With GGA-PBE, we obtain for a sheet of Bi2Sb2SeS3Te2 a calculated band gap of 0.98 eV.
Calculations on InGaCdO4 (space group R3m) (on the lattice of InGaZnO4) with GGA-PBEsol yield a calculated band gap of 1.05 eV.
Calculations on rhombohedral ordered Mg0.5Cd0.5S (space group R-3m, No. 166) with HSE06@PBE yield a calculated band gap of 2.40 eV.
Calculations on rhombohedral NaYAsBr (space group R3m, No. 160) ((0001) biaxial strain, ε = -1%) with revPBE yield a calculated band gap of 1.96 eV.